HSE predicts that Hf-site Ti adjacent to H at an interstitial site in ferroelectric orthorhombic hafnium oxide (charge -3, spin 1, about C1 symmetry, nucleus: Hf with 7 O at 2.06 to 2.23 Å, 3.37 Å from the atom with the most spin) (remark: hardly checked against measurements for such a metal; the electron may be partly the host's own; the isotropic part lacks core polarization) has a ¹⁷⁷Hf Fermi contact hyperfine interaction of 3.11 MHz and an axial part (A∥ − A_iso)/2 of the ¹⁷⁷Hf hyperfine tensor of 0.11 MHz.